First-principles data

Within PBEsol ΔSCF on r2SCAN+rVV10 geometries, an O atom (in C13H17HfO; bonded to C and Hf; accepting an H bond from O) of the adsorbed product of the step O-H* + Hf(MeCp)2Me(OMe) → O-Hf(MeCp)2(OMe)* + CH4 on hydroxylated α-Al2O3(0001) surface with 15.3 bridging OH groups per nm² (0.73 nm⁻² coverage) (remark: its lab check passed, but had no case like this; the product may have lower forms) is found to have an O 1s binding energy (referenced to the vacuum level of the adsorbate-free surface, calibrated to one measured line) of 535.46 eV and an O 1s binding energy shift relative to the substrate peak of 1.12 eV.
the gas-phase ion-pair formation e⁻ + HfCl3(SMe) → HfCl3⁺ + SMe⁻ + e⁻ was studied in ωB97M-V//ωB97X-D3(BJ) (remark: not checked against measurements), where its Eth (thermochemical, 0 K) equals 9.84 eV.
Within ωB97M-V/C-PCM//B3LYP-D4, the aqueous oxidation of the Ge-Ge bond of GeH2(GeH3)-GeH3 (a cluster model of germanium) by peracetic acid with HF (microsolvated by 3 additional waters, 1 M etchant with its components preassociated, oxidation in a single step) (remark: this method missed its lab check; B3LYP-D4 and ωB97M-V disagree, so the saddle may be misplaced; probably too high, as this functional overestimates saddles with a long O-O bond; ωB97M-V's barriers for Ge and SiGe are far above those from measured etch rates) is found to have a largest free energy barrier at 25 °C measured from the reactants or any preceding minimum of 164.7 kJ/mol and a log10 of the Eyring rate constant per bond (s⁻¹) at 25 °C and 1 M preassociated etchant of -16.1.
Within PBEsol on r2SCAN geometries, interstitial H at the I1 stacking fault on (0001) in hexagonal Ru (P63/mmc) (remark: not checked against measurements) is found to have an E_seg at the most favorable fault site, negative for attraction to the fault of -0.082 eV.